Simulation summary

| Compound | Space group | System | Method | Remark | Result |
|---|---|---|---|---|---|
| Sn2NiAu | No. 187 | ε_biax = -1.2% in the (0001) plane | GGA-PBE | - | V/N 20 Å3/atom |
| SnPbSe2 | No. 166 | cell parameters taken from PbSnS2 | HSE | doubtful: the step to a band edge, which was taken from another method's bands, may not hold here | theoretical VBM–CBM gap 0.0 eV |